Formula; Symmetry; Method; Remark; Energy relative to the Pmmn order [meV/atom]
ordered Hf0.5Zr0.5O2; No. 15; LAK; doubtful: it includes the strain energy of another functional's geometry; -1.177
Zr2CN; No. 15; GGA-PBE; doubtful: it includes the strain energy of another functional's geometry; -1.341